First-principles data

PBE0-D3(BJ)//ωB97X-D3(BJ) predicts that gaseous Al(acac)3 (name: tris(acetylacetonato)aluminium) (remark: not checked against measurements) has a vertical ionization energy of 7.68 eV, an adiabatic ionization energy of 7.52 eV, an adiabatic electron affinity of 0.10 eV and an anion vertical detachment energy of 0.53 eV.